DFT results

When the N-Sc pair (NO–ScHf) in HfO<sub>2</sub> [Pca2<sub>1</sub>, orthorhombic] (charge +3, spin 1/2, on the O site with 3 Hf at a mean 2.10 Å, about C1 symmetry, nucleus: Hf with 7 O at 2.08 to 2.30 Å, 3.05 Å from the atom with the most spin) is calculated with DD-PBE0 on HSE06 geometries (remark: the electron may be partly the host's own; the isotropic part lacks core polarization), the isotropic ¹⁷⁷Hf hyperfine coupling a is 26.6 MHz and the axial ¹⁷⁷Hf hyperfine coupling b (A∥ = a + 2b) is 3.34 MHz.